Computed values

Calculations on hydroxylated rutile SnO2(110), with 4.7 terminal OH and 4.7 bridging OH per nm², after replacing 9.3 OH per nm² by Cl (1.29 nm² cell) with rev-vdW-DF2//r²SCAN+rVV10 (remark: sensitive to the slab's thickness) yield a vacuum level offset between the modified and unmodified surfaces (modified minus unmodified), referenced to the bulk-like region of the slab of 0.94 eV.